DFT results

Q: What does HSE06 give for the MgZrN₂ (110) surface [No. 141] (14.1-Å-thick slab)?
A: The electron affinity is 2.56 eV.

Task: estimate the PBEsol result for BaScAu [No. 129].
Answer: volume 28.8 Å³/atom

Task: estimate the MACE-MPA-0 (machine-learned potential) result for Cr substituting for Fe in EuFe2Si2 [I4/mmm] (1 in 10).
Answer: substitution energy 0.76 eV

Q: What does r2SCAN-L give for Te incorporated on the Se sublattice (5-fold site) in BaBiSe₃ [No. 2] (1 of 18 replaced) (remark: doubtful: it includes the strain energy of another functional's geometry)?
A: The substitution energy is 0.49 eV.

Q: What does LDA give for Zn substituting for Hf in 1T-HfS2 [P-3m1] (1 in 9) (remark: doubtful: the moment doesn't fit the electron count, so bands are partly filled on this k-mesh)?
A: The net spin moment of the cell is 0.562 μB and the largest spin moment on one atom is 0.040 μB.

Task: estimate the GW (G0W0@r2SCAN) result for an ultrathin sheet of RhTeBr [No. 156] (1L).
Answer: calculated smallest direct gap 2.849 eV

Task: estimate the WC result for LiAg3Cl4 [I-42m] (remark: doubtful: it includes the strain energy of another functional's geometry).
Answer: energy of formation -0.78 eV/atom

Task: estimate the HISS result for Br incorporated on the F sublattice (site 1 of 3) in SrMnF₅ [No. 15] (1 of 20 replaced) (remark: not the ground state; doubtful).
Answer: calculated widest gap near the Fermi level 3.896 eV

Q: What does rVV10 give for Si₃GeS₄ [No. 8]?
A: The energy of mixing from SiS and GeS in the Cmc21 structure is 5.055 meV/atom.

Q: What does PBEsol give for PtAu [No. 65]?
A: The density of states within about 0.2 eV of the Fermi level is 0.580 states/eV per atom and the mean Fermi velocity is 6.827 10⁵ m/s.

Task: estimate the HSE06 result for Na₂ThP₂ [No. 164].
Answer: lattice constant a 4.366 Å, lattice constant c 7.401 Å, density 4.621 g/cm³, mean distance to the nearest neighbour 2.851 Å and shortest distance between two atoms 2.829 Å

Q: What does PBEsol give for a thin (100)-oriented layer of Sc₄FeCo₃ (approx. thickness: 9 Å, orientation: {110} (parent cubic basis), substitution: Ni for outermost Co)?
A: The calculated band gap is 0.00 eV.

Q: What does r2SCAN give for a neutral vacancy on the Ta sublattice (site 2 of 2) in Ta₃Mo [No. 71] (36-atom supercell) (remark: doubtful: the result may have an error that comes from the set-up or the analysis)?
A: The mean outward shift of the defect site's first shell of neighbours is -0.034 Å.

Q: What does MACE-MPA-0 (machine-learned potential) give for Ir₃Rh₃Pt [No. 148]?
A: The lowest optical phonon at the zone centre (negative if imaginary) is 100.7 cm⁻¹.

Q: What does HSE06 give for Be2Zn2Te3Se [Pm]?
A: The calculated band gap is 2.38 eV.

Q: What does HSE06 give for BaNi3Ga2 [P-1] (remark: doubtful: it includes the strain energy of another functional's geometry)?
A: The energy of formation is -0.29 eV/atom.

Q: What does MACE-MPA-0 (machine-learned potential) give for Sc incorporated on the Y sublattice in La₂YSnN [No. 10] (1 of 6 replaced)?
A: The substitution energy is -0.04 eV.

Q: What does rVV10 give for NbSiSe [P4/nmm]?
A: The volume is 19.1 Å³/atom.

Q: What does r2SCAN+rVV10 give for the neutral H interstitial in RbBe₂F₅ [No. 5] (32-atom supercell)?
A: The calculated widest gap near the Fermi level is 4.406 eV and the calculated gap between filled and empty levels is 4.406 eV.

Q: What does HSE06 give for Pt incorporated on the Ni sublattice in WNi₄ [No. 12] (1 of 24 replaced)?
A: The substitution energy is -0.56 eV.

Task: estimate the PET-OMat-S (machine-learned potential) result for Al incorporated on the Co sublattice in Y₂CoAg [No. 123] (1 of 8 replaced).
Answer: substitution energy -0.29 eV

Q: What does r2SCAN give for a neutral vacancy on the S sublattice (next to 2 Cd and 4 Mg) in Mg₂Cd₂S₃Te [No. 65] (32-atom supercell)?
A: The density of states within about 0.4 eV of the Fermi level is 0.105 states/eV per atom.

Q: What does r2SCAN give for Na incorporated on the Ba sublattice in Ba₃W₂O₉ [No. 167] (1 of 6 replaced)?
A: The net spin moment of the cell is 1 μB and the largest spin moment on one atom is 0.649 μB.

Q: What does HSE06 give for Cl incorporated on the S sublattice in Nb₅S₄ [No. 87] (1 of 12 replaced)?
A: The density of states within about 0.4 eV of the Fermi level is 0.373 states/eV per atom.